First-principles data

Task: estimate the PW6B95-D3(BJ)//ωB97X-D3(BJ) result for the gas-phase protonolysis RuOF4 + (CH3)2NNH2 → RuO(CH3N(CH3)NH)F3 + HF (remark: the same calculation in ωB97M-V missed its lab check on activation energies).
Answer: enthalpy of activation at 298 K (singlet pathway, from separated reactants) -86.2 kJ mol⁻¹